Computed values

r²SCAN predicts that C12H9NO4S2 (space group P-1) has an electronic band gap at the r2SCAN level without SOC of 3.82 eV. r²SCAN gives CsCdInCl6 (space group P312) an electronic band gap at the r2SCAN level without SOC of 4.35 eV. r²SCAN predicts that SrAg2GeS4 (space group I222) has an electronic band gap at the r2SCAN level without SOC of 0.85 eV. In experiments on SrAg2GeS4 (tetragonal), the band gap is 1.73 eV. r²SCAN gives Rb3PbMg2F9 (space group P-3m1) an electronic band gap at the r2SCAN level without SOC of 5.83 eV. r²SCAN predicts that Na4Ac3SbS8 (space group R-3m) has an electronic band gap at the r2SCAN level without SOC of 2.24 eV. r²SCAN gives W3MoTe6Se2 (space group P3m1) an electronic band gap at the r2SCAN level without SOC of 0.36 eV. r²SCAN predicts that bis(methylammonium) hexafluorosilicate (C2H12F6N2Si) (space group Pnnm) has an electronic band gap at the r2SCAN level without SOC of 7.95 eV. r²SCAN gives SiAsCl (space group R3m) an electronic band gap at the r2SCAN level without SOC of 2.27 eV. r²SCAN predicts that K2TlAsBr6 (space group R3) has an electronic band gap at the r2SCAN level without SOC of 1.86 eV. r²SCAN predicts that fibrous red phosphorus (P) has an electronic band gap at the r2SCAN level without SOC of 1.84 eV. Experimentally, P (black phosphorus, orthorhombic, Cmce) has a band gap of 0.34 eV (direct, approximate). r²SCAN gives C12H10Cu3I3N6 (space group P-1) an electronic band gap at the r2SCAN level without SOC of 1.61 eV. r²SCAN predicts that CaBe2(PO4)2 (space group P21/c) has an electronic band gap at the r2SCAN level without SOC of 6.68 eV. r²SCAN predicts that LiAuGa2Se4 (space group I-4) has an electronic band gap at the r2SCAN level without SOC of 1.19 eV. r²SCAN predicts that GaGeAsSe (space group P3m1) has an electronic band gap at the r2SCAN level without SOC of 0.80 eV. r²SCAN predicts that K2GaAs2 (space group P21/c) has an electronic band gap at the r2SCAN level without SOC of 1.47 eV.